DFT results

## Pb2InNbO6 (Amm2, #38)
AM05 results
effective mass of electrons: 0.85 m₀

## Sr2InVO6 (Fm-3m, #225)
PW91 results
effective mass of electrons: 2.07 m₀

## ordered Ge0.5Si2.5N4 (Pm, #6)
rev-vdW-DF2 results
effective mass of electrons: 0.46 m₀

## LaScO3 (P3m1, #156)
LDA results
effective mass of electrons: 1.01 m₀

## ordered Sc0.5In0.5N (P3m1, #156)
SCAN results
effective mass of electrons: 0.21 m₀

## R-phase BiFeO3, +3.6% equibiaxial strain in (0001), other strain components zero
PBEsol results
remark: doubtful
effective mass of electrons: 7.01 m₀

## kappa-Al2O3, strained +3% in shear between [001] and [010]
PBE results
effective mass of electrons: 0.37 m₀

## ordered Hf0.75Zr0.25O2 (I-42m, #121), uniaxial strain ε = -2% along [001]
PBEsol results
effective mass of electrons: 0.75 m₀

## MgPbO2 (Amm2, #38)
PBE+D3(BJ) results
effective mass of electrons: 0.42 m₀

## Sn3ZnO4 (P4mm, #99)
vdW-DF-cx results
effective mass of electrons: 0.43 m₀

## ordered Ba0.5Sr0.5TiO3 (R3m, #160), +2% equibiaxial strain in (0001), other strain components zero
PBE+U results
effective mass of electrons: 1.84 m₀

## K2Na3Ag3Se4 (Cm)
PBE results
effective mass of electrons: 0.26 m₀

## Mg2CdZn3O6 (P3m1, #156), biaxial ε_∥ = +1%, (11-20) plane
PBEsol+D3 results
effective mass of electrons: 0.24 m₀

## BaCaW2O8 (I-4), at 10 GPa
SCAN results
effective mass of electrons: 2.14 m₀

## LaSb5O12 (R-3m, #166)
r2SCAN results
remark: doubtful
effective mass of electrons: 1.32 m₀

## Cs2RbBiF6 (Fm-3m, #225)
SCAN results
effective mass of electrons: 0.96 m₀

## MgSn3O4 (Cm, #8)
LDA results
effective mass of electrons: 0.38 m₀

## InAlSb2 (P-4m2), +4.5% shear strain between [001] and [110]
LDA results
remark: doubtful
effective mass of electrons: 0.04 m₀

## cubic BaZrO3 (Pm-3m, #221), uniaxial strain ε = +2.4% along [111]
GLLB-SC results
effective mass of electrons: 0.58 m₀

## O3-type NaCrO2, keeping the NaGaO2 lattice
PBEsol results
effective mass of electrons: 1.44 m₀

## InScO3 (C2/m)
RPBE results
effective mass of electrons: 0.42 m₀

## ordered Cd0.25Zn0.75O (Cm, #8)
LAK results
effective mass of electrons: 0.17 m₀

## ZnSiN2 (P21/c, #14), -1.5% equibiaxial strain in (001), other strain components zero
PBE results
effective mass of electrons: 0.33 m₀

## CsInSeTe (Fmmm, #69)
PBE results
effective mass of electrons: 0.41 m₀